First-principles data

| Crystal | Space group | Functional | Result |
|---|---|---|---|
| SrBi2O4 | No. 80 | r²SCAN | m*_DOS (electrons) 3.2 m_e; 300 K effective density of conduction-band states N_C 1.4e+20 cm⁻³; energy difference between the first and second conduction bands 0.46 eV; effective mass of a hole (m*_h) 2.6 m_e; hole density-of-states effective mass 7.9 m_e; effective density of states in the valence band at 300 K 5.5e+20 cm⁻³ |
| RbVCl2F | P4/mmm | r2SCAN+U | m*_DOS (electrons) 5.6 m_e; 300 K effective density of conduction-band states N_C 3.4e+20 cm⁻³; separation between the lowest conduction band and the next one of the same spin 0.46 eV; effective mass of a hole (m*_h) 10 m_e; hole density-of-states effective mass 20 m_e; effective density of states in the valence band at 300 K 2.2e+21 cm⁻³ |
| Hg3As2Br2 | P-1 | r2SCAN+rVV10 | m*_DOS (electrons) 0.56 m_e; 300 K effective density of conduction-band states N_C 1.1e+19 cm⁻³; energy difference between the first and second conduction bands 0.88 eV; effective mass of a hole (m*_h) 0.51 m_e; hole density-of-states effective mass 1.1 m_e; effective density of states in the valence band at 300 K 3e+19 cm⁻³ |
| KNa4GaO4 | No. 61 | r²SCAN | m*_DOS (electrons) 0.39 m_e; 300 K effective density of conduction-band states N_C 6.1e+18 cm⁻³; energy difference between the first and second conduction bands 0.41 eV; hole density-of-states effective mass 31 m_e; effective density of states in the valence band at 300 K 4.4e+21 cm⁻³; energy separation between the two highest valence bands 0.00 eV |
| Rb2VCl3F | No. 71 | r2SCAN+U+rVV10 | m*_DOS (electrons) 4.7 m_e; 300 K effective density of conduction-band states N_C 2.5e+20 cm⁻³; separation between the lowest conduction band and the next one of the same spin 0.48 eV; effective mass of a hole (m*_h) 33 m_e; hole density-of-states effective mass 21 m_e; effective density of states in the valence band at 300 K 2.4e+21 cm⁻³ |
| CsSrNp2O7 | No. 123 | r²SCAN | m*_DOS (electrons) 4.7 m_e; 300 K effective density of conduction-band states N_C 2.6e+20 cm⁻³; separation between the lowest conduction band and the next one of the same spin 0.00 eV; energy separation to the opposite-spin conduction band minimum 0.22 eV; effective mass of a hole (m*_h) 3.1 m_e; hole density-of-states effective mass 3.4 m_e |
| CaTi4N6 | Cmcm | r²SCAN | m*_DOS (electrons) 1.1 m_e; 300 K effective density of conduction-band states N_C 2.8e+19 cm⁻³; energy difference between the first and second conduction bands 0.00 eV; effective mass of a hole (m*_h) 0.88 m_e; hole density-of-states effective mass 1.5 m_e; effective density of states in the valence band at 300 K 4.7e+19 cm⁻³ |
| C3H6AgClN4 | Pnma | r2SCAN+rVV10 | m*_DOS (electrons) 5.2 m_e; 300 K effective density of conduction-band states N_C 3e+20 cm⁻³; energy difference between the first and second conduction bands 0.00 eV; effective mass of a hole (m*_h) 3.7 m_e; hole density-of-states effective mass 9.5 m_e; effective density of states in the valence band at 300 K 7.4e+20 cm⁻³ |
| NH4CsBr2 | I41/amd | r²SCAN | m*_DOS (electrons) 0.40 m_e; 300 K effective density of conduction-band states N_C 6.4e+18 cm⁻³; energy difference between the first and second conduction bands 1.38 eV; effective mass of a hole (m*_h) 2.5 m_e; hole density-of-states effective mass 12 m_e; effective density of states in the valence band at 300 K 1e+21 cm⁻³ |
| C4H9O3ReS | No. 19 | r2SCAN+rVV10 | m*_DOS (electrons) 12 m_e; 300 K effective density of conduction-band states N_C 1.1e+21 cm⁻³; energy difference between the first and second conduction bands 0.00 eV; effective mass of a hole (m*_h) 5.8 m_e; hole density-of-states effective mass 8.5 m_e; effective density of states in the valence band at 300 K 6.2e+20 cm⁻³ |
| Li3Co2H9 | No. 194 | r²SCAN | m*_DOS (electrons) 3.4 m_e; 300 K effective density of conduction-band states N_C 1.6e+20 cm⁻³; energy difference between the first and second conduction bands 0.39 eV; effective mass of a hole (m*_h) 16 m_e; hole density-of-states effective mass 26 m_e; effective density of states in the valence band at 300 K 3.3e+21 cm⁻³ |
| SrCrF6 | R-3 | r2SCAN+U | m*_DOS (electrons) 4.7 m_e; 300 K effective density of conduction-band states N_C 2.5e+20 cm⁻³; separation between the lowest conduction band and the next one of the same spin 2.88 eV; energy separation to the opposite-spin conduction band minimum 1.53 eV; effective mass of a hole (m*_h) 12 m_e; hole density-of-states effective mass 12 m_e |